Calculations on α-Ga2O3 (R-3c) with Ce on 6.25% of the Ga sites (2.6×10²¹ cm⁻³) (periodic array of neutral dopants, at the undoped r2SCAN lattice, no spin-orbit coupling) with r2SCAN meta-GGA (remark: not checked against measurements; dopant states pin the Fermi level, so the carrier count is an estimate) yield a share of the conduction band edge on Ce of 2.0 % and a spin splitting of the conduction band edge (minority minus majority) of 0.015 eV.